the gas-phase reaction SiH2Br2 + NH3 → SiHBr2(NH2) + H2 was studied in transition-state theory on CCSD(T)//PBE0-D3(BJ) (remark: not checked against measurements; the barrier from the reactants' complex may be much higher), where its log10 of the pseudo-first-order rate coefficient (s⁻¹) at 200 °C under 100 Pa of the co-reactant equals -14.3, its log10 of the pseudo-first-order rate coefficient (s⁻¹) at 300 °C under 100 Pa of the co-reactant equals -11.3 and its log10 of the pseudo-first-order rate coefficient (s⁻¹) at 400 °C under 100 Pa of the co-reactant equals -9.2.
Within transition-state theory on PBE0-D3(BJ), the gas-phase reaction Co(MeCp)(CO)2 + H2 → CoH(CO)2 + MeCpH (remark: not checked against measurements; the saddle lies below the separated products; a ground state's spin is unsure; the products need a change of spin; oxidative addition wasn't searched) is found to have a log10 of the pseudo-first-order rate coefficient (s⁻¹) at 200 °C under 100 Pa of the co-reactant of -18.5, a log10 of the pseudo-first-order rate coefficient (s⁻¹) at 300 °C under 100 Pa of the co-reactant of -14.5 and a log10 of the pseudo-first-order rate coefficient (s⁻¹) at 400 °C under 100 Pa of the co-reactant of -11.8.
Within transition-state theory on ωB97M-V//PBE0-D3(BJ), the gas-phase reaction Rh(C5Me5)(chd) + H2 → RhH(chd) + C5Me5H (chd: 1,3-cyclohexadiene) (remark: not checked against measurements; the saddle lies below the separated products; unsure, as CCSD(T) disagrees; oxidative addition wasn't searched) is found to have a log10 of the pseudo-first-order rate coefficient (s⁻¹) at 200 °C under 100 Pa of the co-reactant of -17.1, a log10 of the pseudo-first-order rate coefficient (s⁻¹) at 300 °C under 100 Pa of the co-reactant of -13.5 and a log10 of the pseudo-first-order rate coefficient (s⁻¹) at 400 °C under 100 Pa of the co-reactant of -10.9.
Within transition-state theory on r2SCAN-D4//PBE0-D3(BJ), the gas-phase reaction RuCp(dmpd) + NH3 → Ru(dmpd)(NH2) + CpH (dmpd: 2,4-dimethylpentadienyl) (remark: not checked against measurements; the saddle lies below the separated products; the barrier from the reactants' complex may be much higher) is found to have a log10 of the pseudo-first-order rate coefficient (s⁻¹) at 200 °C under 100 Pa of the co-reactant of -15.6, a log10 of the pseudo-first-order rate coefficient (s⁻¹) at 300 °C under 100 Pa of the co-reactant of -12.0 and a log10 of the pseudo-first-order rate coefficient (s⁻¹) at 400 °C under 100 Pa of the co-reactant of -9.9.
the gas-phase reaction Si(nPr)Cl3 + NH3 → Si(nPr)Cl2(NH2) + HCl was studied in transition-state theory on ωB97M-V//PBE0-D3(BJ) (remark: not checked against measurements; the barrier from the reactants' complex may be much higher), where its log10 of the pseudo-first-order rate coefficient (s⁻¹) at 200 °C under 100 Pa of the co-reactant equals -4.0, its log10 of the pseudo-first-order rate coefficient (s⁻¹) at 300 °C under 100 Pa of the co-reactant equals -2.9 and its log10 of the pseudo-first-order rate coefficient (s⁻¹) at 400 °C under 100 Pa of the co-reactant equals -2.2.
the gas-phase reaction WOCl4 + NH3 → WOCl3(NH2) + HCl was studied in transition-state theory on ωB97M(2)//PBE0-D3(BJ) (remark: not checked against measurements; the barrier from the reactants' complex may be much higher), where its log10 of the pseudo-first-order rate coefficient (s⁻¹) at 200 °C under 100 Pa of the co-reactant equals -3.7, its log10 of the pseudo-first-order rate coefficient (s⁻¹) at 300 °C under 100 Pa of the co-reactant equals -2.5 and its log10 of the pseudo-first-order rate coefficient (s⁻¹) at 400 °C under 100 Pa of the co-reactant equals -1.7.
Within transition-state theory on PBE0-D3(BJ), the gas-phase reaction SiH2I2 + NH3 → SiHI2(NH2) + H2 (remark: not checked against measurements; the barrier from the reactants' complex may be much higher) is found to have a log10 of the pseudo-first-order rate coefficient (s⁻¹) at 200 °C under 100 Pa of the co-reactant of -11.6, a log10 of the pseudo-first-order rate coefficient (s⁻¹) at 300 °C under 100 Pa of the co-reactant of -9.1 and a log10 of the pseudo-first-order rate coefficient (s⁻¹) at 400 °C under 100 Pa of the co-reactant of -7.3.
Within transition-state theory on PBE0-D3(BJ), the gas-phase reaction Ge2H6 + HF → GeH3F + GeH4 (remark: not checked against measurements; the barrier from the reactants' complex may be much higher) is found to have a log10 of the pseudo-first-order rate coefficient (s⁻¹) at 200 °C under 100 Pa of the co-reactant of -14.9, a log10 of the pseudo-first-order rate coefficient (s⁻¹) at 300 °C under 100 Pa of the co-reactant of -11.6 and a log10 of the pseudo-first-order rate coefficient (s⁻¹) at 400 °C under 100 Pa of the co-reactant of -9.2.